Computed values

Formula; Theory; Remark; Result
fcc Au(110) deposited on orthorhombic ScAlN2(010) [wurtzite (10-10)], coincidence cell 3; r²SCAN+rVV10 with HSE06 band edges; this method failed a lab check: a barrier's change between two metals on one substrate; "Φ_Bn 2.68 eV; Φ_Bp 1.53 eV"
GaSb(110) contacted by Sc; r2SCAN meta-GGA; -; interface energy -2.24 J/m²
trigonal BaMg2Sb2(0001) covered by trigonal GeO2(10-10); r²SCAN+rVV10; -; "interfacial work of separation 2.50 J/m²; shortest nearest-neighbour distance across the interface 1.85 angstrom; interface dipole Δ 3.38 eV"
α-BiNbO4(010) covered by tetragonal InBi(102); r²SCAN+rVV10; this method failed a lab check: work of separation; interfacial work of separation 0.504 J/m²